| compound | symmetry | case | functional | remark | result |
|---|---|---|---|---|---|
| CaMg5Ag2 | #71 | (1 0 0)-oriented surface, slab thickness = 9.0 Å | rMS-RPBEl | - | density of electronic states g(E) within roughly 0.2 eV on either side of the Fermi level 0.617 states/eV per atom |
| La3Ni2N3P2 | #139 | - | HSE03 | - | calculated bandgap energy 0.00 eV |
| Ti2Cr2C3N | #166 | - | SevenNet-l3i5 (machine-learned potential) | - | minimum optical phonon frequency ω_min at the Γ point (imaginary modes negative) 92.74 cm⁻¹ |
| Sr3PbTe4 | P4/mmm | (110) surface, 9.8 Å film | PBEsol | - | ionization energy 4.51 eV |
| ZrSnS4 | - | neutral Zr-site vacancy (V_Zr) in a sheet, 36-atom supercell | PBEsol | - | calculated largest gap near EF 1.184 eV; calculated electronic gap between occupied and empty levels 1.184 eV |
| HfZrTaSe6 | - | neutral Hf vacancy in a sheet, 36-atom cell | r2SCAN | - | density of electronic states g(E) within roughly 0.4 eV on either side of the Fermi level 0.081 states/eV per atom |
| HgZnO2 | R-3m | (11-20) surface, 4.8 Å film | LDA | - | EA 4.68 eV |
| Ag2Cu3Al | #10 | (1 1 0)-oriented surface, slab thickness = 9.4 Å | HSE06 | doubtful: it includes the strain energy of another functional's geometry | specific surface energy 1.14 J/m2 |
| Y5PtZn4 | P4/mmm | (110) surface, 7.5 Å film | r2SCAN | - | work function φ 3.57 eV |
| ZrPdTe4 | P-3m1 | neutral Pd-on-Te antisite (next to 3 Pd), 24-atom cell | r²SCAN+rVV10 | - | average displacement of first-nearest-neighbor atoms away from the defect site -0.015 angstrom; largest displacement magnitude among host-lattice atoms 0.102 angstrom |
| Ca3V2O8 (calcium orthovanadate) | #12 | Ca-site Pb (Pb_Ca) (site 2 of 2), 1-in-12 replacement | r2SCAN | - | substitution energy E_sub 4.54 eV |
| Y2Sc2CSn2 | #139 | - | PBEsol | - | mean atomic volume 22.3 A^3/atom |
| PdCuIn4 | #97 | neutral Cu-site vacancy (V_Cu), 24-site supercell, all Δμ = 0 relative to the elemental phases | r2SCAN | - | defect formation energy 0.46 eV |
| In2Al5P2As5 | Cm | neutral In interstitial, 42-atom cell | r2SCAN | - | largest displacement magnitude among host-lattice atoms 0.505 angstrom |
| Sc2Ti2Sn2N | #139 | (0 0 1)-oriented surface, slab thickness = 7.4 Å | r²SCAN+rVV10 | - | density of electronic states g(E) within roughly 0.2 eV on either side of the Fermi level 0.717 states/eV per atom |
| SrCuGe2 | P21/m | - | PET-MAD-S 1.6 (machine-learned potential) | - | mean atomic volume 20.6 A^3/atom |
| Ba2Bi2Se5 | #164 | Se-site As (As_Se) (next to 3 Bi), 1-in-20 replacement | SevenNet-0+D3(BJ) (machine-learned potential) | - | substitution energy E_sub 1.18 eV |
| Te2SeO7 | #31 | - | rVV10 | - | mean atomic volume 15.6 A^3/atom |
| Hf4ZrS4Se6 | #8 | 2D slab, 1L nanosheet | HSE06+D3(BJ) | - | calculated bandgap energy 1.44 eV |
| Cd6Te3S2Se | #8 | - | PET-OMat-S (machine-learned potential) | - | S-wave velocity of the polycrystalline material 1.641 km/s; Debye temperature ΘD from the average sound velocity 173.7 K |
| Mg2GaGe | #11 | - | PBEsol | - | mean atomic volume 19.7 A^3/atom |
| CaLa2Ag6 | #191 | - | PET-OMat-S (machine-learned potential) | - | minimum optical phonon frequency ω_min at the Γ point (imaginary modes negative) 59.36 cm⁻¹ |
| Zr4N5 | #12 | (0 0 1)-oriented surface, slab thickness = 6.8 Å | r²SCAN+rVV10 | - | calculated bandgap energy 0.00 eV |
| Hf2Zr2SnS10 | C2/m | sheet, 2 layers | HSE06+D3(BJ) | - | calculated minimum direct energy gap 2.201 eV; harmonic mean of the directional hole effective masses 0.431 mₑ |